DFT-r2SCAN predicts that Mg6In5Sb (P2/m, #10) has an electrons per atom (filled shells, Sb 5p) of 4.0 and a band centre from the Fermi level (filled shells, Sb 5p) of -3.41 eV.

DFT-r2SCAN predicts that Sr2Pd3Ga4Si (P-4m2, #115) has a width of hyperbolic range of 0.00 eV and a mean interband ε2 from 800 to 2500 nm of 41.

DFT-r2SCAN gives Nb2FeIn (P4/mmm) a states at the Fermi level per eV per atom of its element (Nb 4d) of 0.58, a states at the Fermi level per eV per atom of its element (Fe 3d) of 0.35, a states at the Fermi level per eV per atom of its element (In 5s) of 0.018 and a states at the Fermi level per eV per atom of its element (In 5p) of 0.13.

DFT-r2SCAN predicts that Sc2ZrGa2 (P4/mbm, #127) has an electrons per atom (filled shells, Sc 3d) of 1.8, a band centre from the Fermi level (filled shells, Sc 3d) of -1.43 eV, an electrons per atom (filled shells, Zr 4d) of 3.0, a band centre from the Fermi level (filled shells, Zr 4d) of -1.23 eV, an electrons per atom (filled shells, Ga 4s) of 1.2 and a band centre from the Fermi level (filled shells, Ga 4s) of -6.47 eV.